## rhombohedral Co3NiO8 (R-3m, No. 166), 2D form, layer number N = 1
r2SCAN+rVV10 results
calculated band gap E_g: 0.0 eV

## hexagonal HfCu2 (P6/mmm, No. 191), (10-11) facet, 15.6 Å thick layer
DFT (PBEsol) results
calculated band gap E_g: 0.0 eV

## hexagonal Ca2Zn3Al (P6_3/mmc, No. 194)
HSE06 hybrid DFT results
calculated band gap E_g: 0.0 eV

## monoclinic Cs2Zn2STe2 (C2/m, No. 12), (110) facet, 8.2 Å thick layer
HSE06 hybrid DFT results
calculated band gap E_g: 3.0 eV

## tetragonal SrRhAuGa2 (P4/nmm, No. 129), (110) facet, 4.4 Å thick layer
HSE06 hybrid DFT results
calculated band gap E_g: 0.0 eV

## Mg2Pd2Ga3, (001)-cut slab, thickness ≈ 12 Å, indices referred to the ordered cell, Zn substituted for the outermost Ga
HSE06 hybrid DFT results
calculated band gap E_g: 0.0 eV

## rhombohedral ordered Hf0.25Zr0.75S2 (R-3m, No. 166), 2D form, 2L
HSE06+D3 results
calculated band gap E_g: 1.9 eV

## triclinic ordered In0.25Al0.75As (P1, No. 1)
r2SCANh results
calculated band gap E_g: 2.1 eV

## monoclinic TaNi4Ga (C2/m, No. 12), (010) facet, 3.9 Å thick layer
HSE06 hybrid DFT results
calculated band gap E_g: 0.0 eV

## rhombohedral ZnIn4P4S (R3m, No. 160), (11-20) facet, 6.2 Å thick layer
HSE12s results
calculated band gap E_g: 1.3 eV

## monoclinic ZrTi4Ir (C2/m, No. 12), (100) facet, 8.1 Å thick layer
r2SCAN meta-GGA results
calculated band gap E_g: 0.0 eV

## rhombohedral ordered Zr0.75Ti0.25S2 (R-3m, No. 166), 2D form, layer number N = 1
HSE12s results
calculated band gap E_g: 1.6 eV

## hexagonal Y3PtIn5 (P-62m, No. 189), (10-10) facet, 19.2 Å thick layer
HSE06 hybrid DFT results
calculated band gap E_g: 0.0 eV

## rhombohedral SmCsSe2 (R-3m, No. 166)
HISS results
calculated band gap E_g: 0.0 eV

## orthorhombic LaCu2P2 (Fmmm, No. 69)
DFT (PBEsol) results
calculated band gap E_g: 0.0 eV

## HfNbAg (P4/nmm), (100) surface, 8.5 Å film
HSEsol+SOC results
calculated band gap E_g: 0.0 eV